{"compound": "α-tungsten monoboride", "space_group": "I4₁/amd", "system": "-1.6% biaxial strain in the (001) plane", "method": "r²SCAN", "strain perpendicular to the (001) plane [%]": 1.460}
{"compound": "monoclinic ordered W₀.₇₅Mo₀.₂₅S₀.₅Te₁.₅", "space_group": "Pm", "system": "+2% biaxial strain in the (001) plane", "method": "PBE+D3(BJ)", "strain perpendicular to the (001) plane [%]": -2.522}